methylated amorphous SiO2 (a model of SiOCH), with 2.8 Si-CH3 and 1.4 OH per nm², reaction O-H* + Ru(cymene)(chd) → O-Ru(chd)(cymene·H)* (Ru(cymene)(chd) = (1,3-cyclohexadiene)(p-cymene)ruthenium), 1.45 nm² cell, gas at 10 Pa
functional: transition-state theory on rev-vdW-DF2//r²SCAN+rVV10
remark: this method missed its lab check on sticking probabilities; a lower path may exist; one patch of a glass that a learned potential made; the slab may have a lower form; with estimated vibrations
log10(k/s⁻¹) from the adsorbed state at 250 °C: -2.4

amorphous InGaZnO4 of low density (5.53 g/cm³), In atom (bonded to 5 O at 2.10 to 2.22 Å), defect-free, quenched sample 8
functional: r²SCAN with semicore states
remark: such values missed their lab check, which had only other elements; a learned potential made the glass
¹¹⁵In nuclear quadrupole coupling constant (C_Q): -164 MHz